Calculated properties

* Cd₃Mg₃S₂Se₄ [P-3m1, No. 164]: PBEsol (remark: without LO-TO splitting) highest-frequency Γ mode without LO–TO splitting 320 1/cm